GeSb₂SeTe₃, two-dimensional (2D) nanosheet
functional: PBEsol
remark: doubtful
electron affinity χ: 4.0 eV